Calculated properties

crystal, symmetry, method, largest spin moment on one atom [μB]
VMn₂O₆, "Cmce, #64", r2SCAN meta-GGA, 3.710
TiNbO₄, "I-4m2, #119", HSE06 hybrid DFT, 0.622